Simulation summary

r2SCAN+rVV10 run on CaGeN (No. 129) finished: degree of elongation of the equilibrium particle shape = 1.434, flatness of the equilibrium crystal shape = 1, percentage area of the main crystallographic form in the equilibrium habit = 54 %, mean surface energy of the equilibrium morphology = 0.85 J/m2, formation energy of a 5 nm nanoparticle = -0.722 eV atom⁻¹, sphericity of the Wulff shape = 0.87
DFT (r2SCAN) run on Ti8ON7 (No. 225) finished: degree of elongation of the equilibrium particle shape = 1, flatness of the equilibrium crystal shape = 1, mean surface energy of the equilibrium morphology = 1.532 J/m2, formation energy of a 5 nm nanoparticle = -1.913 eV atom⁻¹
r2SCAN+rVV10 run on Pm4TlTe3 (No. 65) finished: degree of elongation of the equilibrium particle shape = 1.05, flatness of the equilibrium crystal shape = 1.004, mean surface energy of the equilibrium morphology = 0.70 J/m2, formation energy of a 5 nm nanoparticle = -1.231 eV atom⁻¹, sphericity of the Wulff shape = 0.81
DFT (r2SCAN) run on LaMnNi4 (P-6m2) finished: degree of elongation of the equilibrium particle shape = 1.02, flatness of the equilibrium crystal shape = 1, percentage area of the main crystallographic form in the equilibrium habit = 29 %, mean surface energy of the equilibrium morphology = 1.59 J/m2, formation energy of a 5 nm nanoparticle = -0.046 eV atom⁻¹, sphericity of the Wulff shape = 0.97
r2SCAN+rVV10 run on Ba2ZnS3 (Pnma) finished: degree of elongation of the equilibrium particle shape = 1.34, flatness of the equilibrium crystal shape = 1.02, percentage area of the main crystallographic form in the equilibrium habit = 45 %, mean surface energy of the equilibrium morphology = 0.62 J/m2, formation energy of a 5 nm nanoparticle = -1.846 eV atom⁻¹, sphericity of the Wulff shape = 0.90
DFT (r2SCAN) run on zinc-blende gallium bismide (No. 216) finished: degree of elongation of the equilibrium particle shape = 1, flatness of the equilibrium crystal shape = 1, percentage area of the main crystallographic form in the equilibrium habit = 97 %, mean surface energy of the equilibrium morphology = 0.411 J/m2, formation energy of a 5 nm nanoparticle = 0.083 eV atom⁻¹, sphericity of the Wulff shape = 0.91
DFT (r2SCAN) run on dimagnesium diborate (No. 2) finished: degree of elongation of the equilibrium particle shape = 1.26, flatness of the equilibrium crystal shape = 1.58, percentage area of the main crystallographic form in the equilibrium habit = 44 %, mean surface energy of the equilibrium morphology = 0.814 J/m2, formation energy of a 5 nm nanoparticle = -2.777 eV atom⁻¹, sphericity of the Wulff shape = 0.79
DFT (r2SCAN) run on strontium gallium tantalate (No. 87) finished: degree of elongation of the equilibrium particle shape = 1, flatness of the equilibrium crystal shape = 1.01, percentage area of the main crystallographic form in the equilibrium habit = 37 %, mean surface energy of the equilibrium morphology = 1.36 J/m2, formation energy of a 5 nm nanoparticle = -2.920 eV atom⁻¹, sphericity of the Wulff shape = 0.96
DFT (r2SCAN) run on CaThNb2O8 (C2) finished: degree of elongation of the equilibrium particle shape = 1.047, flatness of the equilibrium crystal shape = 1.08, sphericity of the Wulff shape = 0.94
DFT (r2SCAN) run on RhGdSr3O6 (No. 167) finished: degree of elongation of the equilibrium particle shape = 1.81, flatness of the equilibrium crystal shape = 1, percentage area of the main crystallographic form in the equilibrium habit = 51 %, mean surface energy of the equilibrium morphology = 1.15 J/m2, formation energy of a 5 nm nanoparticle = -2.642 eV atom⁻¹, sphericity of the Wulff shape = 0.897
DFT (r2SCAN) run on Pt3CeB (No. 99) finished: degree of elongation of the equilibrium particle shape = 1, flatness of the equilibrium crystal shape = 1.057, percentage area of the main crystallographic form in the equilibrium habit = 67 %, mean surface energy of the equilibrium morphology = 1.36 J/m2, formation energy of a 5 nm nanoparticle = -0.790 eV atom⁻¹, sphericity of the Wulff shape = 0.92
r2SCAN+rVV10 run on Ir2La6O (No. 14) finished: degree of elongation of the equilibrium particle shape = 1.05, flatness of the equilibrium crystal shape = 1.079, percentage area of the main crystallographic form in the equilibrium habit = 16 %, mean surface energy of the equilibrium morphology = 1.00 J/m2, formation energy of a 5 nm nanoparticle = -0.902 eV atom⁻¹, sphericity of the Wulff shape = 0.96
DFT (r2SCAN) run on HfSc4N5 (No. 71) finished: degree of elongation of the equilibrium particle shape = 1, flatness of the equilibrium crystal shape = 1.004, mean surface energy of the equilibrium morphology = 1.47 J/m2, formation energy of a 5 nm nanoparticle = -2.030 eV atom⁻¹, sphericity of the Wulff shape = 0.81
r2SCAN+rVV10 run on La2SI2 (No. 166) finished: degree of elongation of the equilibrium particle shape = 1, flatness of the equilibrium crystal shape = 4.895, percentage area of the main crystallographic form in the equilibrium habit = 69 %, mean surface energy of the equilibrium morphology = 0.25 J/m2, formation energy of a 5 nm nanoparticle = -1.918 eV atom⁻¹
DFT (r2SCAN) run on Ni3Zr2Si (No. 194) finished: degree of elongation of the equilibrium particle shape = 1.04, flatness of the equilibrium crystal shape = 1, percentage area of the main crystallographic form in the equilibrium habit = 21 %, mean surface energy of the equilibrium morphology = 2.12 J/m2, formation energy of a 5 nm nanoparticle = -0.411 eV atom⁻¹, sphericity of the Wulff shape = 0.98
r2SCAN+rVV10 run on AlSr2Li6 (No. 12) finished: degree of elongation of the equilibrium particle shape = 1.01, flatness of the equilibrium crystal shape = 1.056, percentage area of the main crystallographic form in the equilibrium habit = 18 %, mean surface energy of the equilibrium morphology = 0.56 J/m2, formation energy of a 5 nm nanoparticle = 0.074 eV atom⁻¹, sphericity of the Wulff shape = 0.96
DFT (r2SCAN) run on AlNbIr2 (No. 123) finished: degree of elongation of the equilibrium particle shape = 1, flatness of the equilibrium crystal shape = 1.07, mean surface energy of the equilibrium morphology = 2.656 J/m2, formation energy of a 5 nm nanoparticle = -0.569 eV atom⁻¹, sphericity of the Wulff shape = 0.96
DFT (r2SCAN) run on Sr7Mn4O13 (P21/c) finished: degree of elongation of the equilibrium particle shape = 1.09, flatness of the equilibrium crystal shape = 1.15, percentage area of the main crystallographic form in the equilibrium habit = 20 %, mean surface energy of the equilibrium morphology = 1.11 J/m2, formation energy of a 5 nm nanoparticle = -2.597 eV atom⁻¹, sphericity of the Wulff shape = 0.93
DFT (r2SCAN) run on Ga2Ta3N (No. 213) finished: degree of elongation of the equilibrium particle shape = 1, flatness of the equilibrium crystal shape = 1, percentage area of the main crystallographic form in the equilibrium habit = 48 %, mean surface energy of the equilibrium morphology = 1.962 J/m2, formation energy of a 5 nm nanoparticle = -0.405 eV atom⁻¹, sphericity of the Wulff shape = 0.97
DFT (r2SCAN) run on Hf2Sn (I4/mcm) finished: degree of elongation of the equilibrium particle shape = 1, flatness of the equilibrium crystal shape = 1.15, mean surface energy of the equilibrium morphology = 1.583 J/m2, formation energy of a 5 nm nanoparticle = -0.061 eV atom⁻¹, sphericity of the Wulff shape = 0.96
DFT (r2SCAN) run on ZnMnGe (No. 129) finished: degree of elongation of the equilibrium particle shape = 1, flatness of the equilibrium crystal shape = 1.05, percentage area of the main crystallographic form in the equilibrium habit = 41 %, mean surface energy of the equilibrium morphology = 0.99 J/m2, formation energy of a 5 nm nanoparticle = 0.047 eV atom⁻¹, sphericity of the Wulff shape = 0.94
r2SCAN+rVV10 run on ZnPt2Ca2 (No. 71) finished: degree of elongation of the equilibrium particle shape = 1.09, flatness of the equilibrium crystal shape = 1.15, percentage area of the main crystallographic form in the equilibrium habit = 42 %, mean surface energy of the equilibrium morphology = 1.183 J/m2, formation energy of a 5 nm nanoparticle = -0.723 eV atom⁻¹, sphericity of the Wulff shape = 0.95
r2SCAN+rVV10 run on LaBi (Fm-3m) finished: degree of elongation of the equilibrium particle shape = 1, flatness of the equilibrium crystal shape = 1, percentage area of the main crystallographic form in the equilibrium habit = 100 %, mean surface energy of the equilibrium morphology = 0.645 J/m2, formation energy of a 5 nm nanoparticle = -1.087 eV atom⁻¹, sphericity of the Wulff shape = 0.81
r2SCAN+rVV10 run on Cd4MnIn2Te8 (I-4m2) finished: degree of elongation of the equilibrium particle shape = 1, flatness of the equilibrium crystal shape = 1.002, percentage area of the main crystallographic form in the equilibrium habit = 66 %, mean surface energy of the equilibrium morphology = 0.37 J/m2, formation energy of a 5 nm nanoparticle = -0.385 eV atom⁻¹, sphericity of the Wulff shape = 0.90
r2SCAN+rVV10 run on In2Lu (No. 65) finished: degree of elongation of the equilibrium particle shape = 1.06, flatness of the equilibrium crystal shape = 1.04, mean surface energy of the equilibrium morphology = 1.137 J/m2, formation energy of a 5 nm nanoparticle = -0.279 eV atom⁻¹, sphericity of the Wulff shape = 0.94
r2SCAN+rVV10 run on Sc4AsTe3 (Cmmm) finished: degree of elongation of the equilibrium particle shape = 1.07, flatness of the equilibrium crystal shape = 1.02, percentage area of the main crystallographic form in the equilibrium habit = 68 %, mean surface energy of the equilibrium morphology = 0.605 J/m2, formation energy of a 5 nm nanoparticle = -1.282 eV atom⁻¹
DFT (r2SCAN) run on orthorhombic ruthenium diboride finished: degree of elongation of the equilibrium particle shape = 1.13, flatness of the equilibrium crystal shape = 1.21, percentage area of the main crystallographic form in the equilibrium habit = 39.6 %, mean surface energy of the equilibrium morphology = 2.62 J/m2, formation energy of a 5 nm nanoparticle = -0.122 eV atom⁻¹, sphericity of the Wulff shape = 0.93
DFT (r2SCAN) run on Al3La4O10 (No. 139) finished: degree of elongation of the equilibrium particle shape = 1, flatness of the equilibrium crystal shape = 1.317, mean surface energy of the equilibrium morphology = 1.22 J/m2, formation energy of a 5 nm nanoparticle = -3.406 eV atom⁻¹, sphericity of the Wulff shape = 0.92
DFT (r2SCAN) run on Ti3GeN2 (No. 194) finished: degree of elongation of the equilibrium particle shape = 1.47, flatness of the equilibrium crystal shape = 1, percentage area of the main crystallographic form in the equilibrium habit = 37 %, mean surface energy of the equilibrium morphology = 1.827 J/m2, formation energy of a 5 nm nanoparticle = -1.335 eV atom⁻¹, sphericity of the Wulff shape = 0.93
DFT (r2SCAN) run on Ca3SeO6 (R-3) finished: degree of elongation of the equilibrium particle shape = 1.16, flatness of the equilibrium crystal shape = 1, percentage area of the main crystallographic form in the equilibrium habit = 43 %, mean surface energy of the equilibrium morphology = 1.04 J/m2, formation energy of a 5 nm nanoparticle = -2.248 eV atom⁻¹, sphericity of the Wulff shape = 0.94
DFT (r2SCAN) run on keithconnite (Pd20Te7) finished: degree of elongation of the equilibrium particle shape = 1, flatness of the equilibrium crystal shape = 1.027, percentage area of the main crystallographic form in the equilibrium habit = 27 %, mean surface energy of the equilibrium morphology = 0.88 J/m2, formation energy of a 5 nm nanoparticle = -0.167 eV atom⁻¹, sphericity of the Wulff shape = 0.97
DFT (r2SCAN) run on EuNiSi3 (I4mm) finished: degree of elongation of the equilibrium particle shape = 1.17, flatness of the equilibrium crystal shape = 1, percentage area of the main crystallographic form in the equilibrium habit = 40 %, mean surface energy of the equilibrium morphology = 1.188 J/m2, formation energy of a 5 nm nanoparticle = -0.424 eV atom⁻¹, sphericity of the Wulff shape = 0.95